First-principles data

r²SCAN ΔSCF on r²SCAN+rVV10 geometries gives a surface Ru atom (bonded to 9 Ru, and to N of the adsorbate; 0.1 Å above the adsorbate-free surface's top heavy atom) beside intact adsorbed MeNH2 on clean (0001) surface of ruthenium (surface coverage 0.99 nm⁻²) (remark: its lab check passed, but had no case like this) a Ru 3d5/2 BE (vs. E_F, one-point calibration to experiment) of 279.85 eV, a Ru 3d5/2 chemical shift referenced to the substrate's own Ru 3d5/2 line of -0.15 eV, a Ru 3d5/2 core-level shift excluding final-state screening, relative to the same line of the substrate of -0.13 eV and a Ru 3d5/2 final-state shift vs. the substrate line of -0.02 eV.